substitutional nitrogen (N_O) with additional hydrogen near the a-SiO2/a-InGaZnO4 heterointerface, within non-crystalline InGaZnO4, 6.5 Å from interface no. 1
functional: HSE06
remark: one site in one model; includes a wider rearrangement of the stack; an unsure charge correction; the passivant doesn't stay bonded at the defect; not checked against measurements
binding energy (positive if bound) relative to interstitial H 6.0 Å into the amorphous InGaZnO4 (Fermi level at the VBM of amorphous InGaZnO4): 0.35 eV